First-principles data

With r2SCAN meta-GGA, we obtain for an In atom (bonded to 5 O and 1 H; to 6 O without the defect; 2.11 Å from the defect) at an O vacancy holding one H (charge +1; as H on metal; the missing O was bonded to 2 In and 2 Zn; nearest metals Zn at 2.0 Å, Zn at 2.0 Å, In at 2.1 Å, Zn at 3.2 Å and Ga at 3.3 Å) in InGaZnO$_4$ quenched into the amorphous state at 270 K ps⁻¹ (remark: such values missed their lab check, which had only other elements; a learned potential made the glass; includes a lasting rearrangement of the glass; the sign means little, as η is near 1) a QCC C_Q for In-115 of -247 MHz and an asymmetry η$_Q$ of the quadrupole coupling tensor of 0.90.